{"compound": "Ti4C2GeAl", "space_group": "No. 187", "method": "DFT-PBEsol", "remark": "without LO-TO splitting", "highest phonon wavenumber at q = 0 (without LO–TO splitting) [cm⁻¹]": 657}
{"compound": "AgSn2Bi3", "space_group": "Cc", "method": "PET-OMat-S (machine-learned potential)", "remark": "without LO-TO splitting", "highest phonon wavenumber at q = 0 (without LO–TO splitting) [cm⁻¹]": 143}
{"compound": "CaPdP (calcium palladium phosphide)", "space_group": "No. 194", "method": "PET-OMat-S (machine-learned potential)", "remark": "without LO-TO splitting", "highest phonon wavenumber at q = 0 (without LO–TO splitting) [cm⁻¹]": 319}
{"compound": "Nb-Cu compound Nb3Cu2", "space_group": "No. 139", "method": "DFT-r2SCAN", "remark": "without LO-TO splitting", "highest phonon wavenumber at q = 0 (without LO–TO splitting) [cm⁻¹]": 251}
{"compound": "Mg-La-Ag compound Mg2LaAg", "space_group": "No. 216", "method": "DFT-PBEsol", "remark": "without LO-TO splitting", "highest phonon wavenumber at q = 0 (without LO–TO splitting) [cm⁻¹]": 222}
{"compound": "Mg-Ni-Al compound MgNi2Al", "space_group": "No. 225", "method": "SG4", "remark": "without LO-TO splitting", "highest phonon wavenumber at q = 0 (without LO–TO splitting) [cm⁻¹]": 350}
{"compound": "W-Nb compound W3Nb", "space_group": "No. 63", "method": "DFT-PBEsol", "remark": "without LO-TO splitting", "highest phonon wavenumber at q = 0 (without LO–TO splitting) [cm⁻¹]": 263}
{"compound": "In2GaAl2N5", "space_group": "R3m", "method": "PET-MAD-S 1.6 (machine-learned potential)", "remark": "without LO-TO splitting", "highest phonon wavenumber at q = 0 (without LO–TO splitting) [cm⁻¹]": 800}
{"compound": "RbHgAlF6 (rubidium mercury aluminum fluoride)", "space_group": "No. 149", "system": "using the RbHgGaF6 cell parameters", "method": "N12", "remark": "without LO-TO splitting", "highest phonon wavenumber at q = 0 (without LO–TO splitting) [cm⁻¹]": 541}
{"compound": "fluorite-type PtAl2", "space_group": "Fm-3m", "system": "+2.4% uniaxial strain along [111]", "method": "DFT-PBEsol", "remark": "without LO-TO splitting", "highest phonon wavenumber at q = 0 (without LO–TO splitting) [cm⁻¹]": 296}
{"compound": "In3Ga3SSe5", "space_group": "No. 8", "system": "(001)-plane biaxial strain: +1%", "method": "rVV10", "remark": "without LO-TO splitting", "highest phonon wavenumber at q = 0 (without LO–TO splitting) [cm⁻¹]": 290}
{"compound": "InSbO4", "space_group": "No. 63", "system": "using the InAsO4 cell parameters", "method": "MACE-MPA-0 (machine-learned potential)", "remark": "without LO-TO splitting", "highest phonon wavenumber at q = 0 (without LO–TO splitting) [cm⁻¹]": 762}
{"compound": "Sc6AlN7 (scandium aluminum nitride)", "space_group": "No. 139", "method": "DFT-PBEsol", "remark": "without LO-TO splitting", "highest phonon wavenumber at q = 0 (without LO–TO splitting) [cm⁻¹]": 758}
{"compound": "Ti2MoSb", "space_group": "P4/mmm", "method": "DFT (LDA)", "remark": "without LO-TO splitting", "highest phonon wavenumber at q = 0 (without LO–TO splitting) [cm⁻¹]": 285}
{"compound": "Ga4Al4TeSe7", "space_group": "P3m1", "system": "-1% uniaxial strain along [11-20]", "method": "rVV10", "remark": "without LO-TO splitting", "highest phonon wavenumber at q = 0 (without LO–TO splitting) [cm⁻¹]": 436}
{"compound": "Pd-Ni-Au-In compound PdNiAuIn", "space_group": "No. 47", "method": "SevenNet-0 (machine-learned potential)", "remark": "doubtful: it relaxed to a cell whose proportions differ from the given one's by over 8%; without LO-TO splitting", "highest phonon wavenumber at q = 0 (without LO–TO splitting) [cm⁻¹]": 182}
{"compound": "CTe2", "space_group": "No. 205", "method": "DFT (LDA)", "remark": "without LO-TO splitting", "highest phonon wavenumber at q = 0 (without LO–TO splitting) [cm⁻¹]": 1092}
{"compound": "Li-Pt compound Li5Pt", "space_group": "No. 123", "method": "DFT-PBEsol", "remark": "without LO-TO splitting", "highest phonon wavenumber at q = 0 (without LO–TO splitting) [cm⁻¹]": 455}
{"compound": "Na2MgSnSe4", "space_group": "I-4", "system": "at 1 GPa", "method": "BEEF-vdW", "remark": "without LO-TO splitting", "highest phonon wavenumber at q = 0 (without LO–TO splitting) [cm⁻¹]": 295}
{"compound": "Nb-V-Pt compound NbVPt8", "space_group": "No. 65", "method": "PET-OMat-S (machine-learned potential)", "remark": "without LO-TO splitting", "highest phonon wavenumber at q = 0 (without LO–TO splitting) [cm⁻¹]": 251}
{"compound": "In3AlN3As", "space_group": "No. 156", "method": "DFT-r2SCAN", "remark": "without LO-TO splitting", "highest phonon wavenumber at q = 0 (without LO–TO splitting) [cm⁻¹]": 692}
{"compound": "In2GaAlSb3As", "space_group": "No. 1", "system": "(001)-plane biaxial strain: -2%", "method": "PET-MAD-S 1.6 (machine-learned potential)", "remark": "without LO-TO splitting", "highest phonon wavenumber at q = 0 (without LO–TO splitting) [cm⁻¹]": 335}
{"compound": "BaRh3B2 (barium rhodium boride)", "space_group": "No. 191", "system": "+2% equibiaxial strain in (0001), other strain components zero", "method": "SevenNet-0 (machine-learned potential)", "remark": "without LO-TO splitting", "highest phonon wavenumber at q = 0 (without LO–TO splitting) [cm⁻¹]": 417}
{"compound": "Zr3S2Se4", "space_group": "No. 146", "system": "+1% [0001] uniaxial strain", "method": "rVV10", "remark": "without LO-TO splitting", "highest phonon wavenumber at q = 0 (without LO–TO splitting) [cm⁻¹]": 289}